First-principles data

- WVS2Se2 [P-6m2]: r²SCAN+D3(BJ) ρ 6.669 g/cm3, mean NN distance 2.446 Å, cell length a 3.241 Å, lattice parameter c 12.50 Å, mean distance d_avg of the 6 nearest atoms from the W site 2.518 Å
- Mg4CoSTe4 [I-4]: DFT (r2SCAN) ρ 3.880 g/cm3, mean NN distance 2.540 Å, cell length a 9.795 Å, lattice parameter c 6.232 Å, mean distance d_avg of the 4 nearest atoms from the Co site 2.607 Å
- NaInP [P1̄]: DFT-PBEsol ρ 3.956 g/cm3, mean NN distance 2.703 Å, cell length a 4.040 Å, lattice constant b 5.564 Å, lattice parameter c 6.886 Å, average distance from the P site to its first coordination shell 2.891 Å
- ScHfNi4Al2 [P-6m2]: DFT (r2SCAN) ρ 7.439 g/cm3, mean NN distance 2.492 Å, cell length a 4.050 Å, lattice parameter c 8.050 Å, mean distance d_avg of the 8 nearest atoms from the Hf site 2.675 Å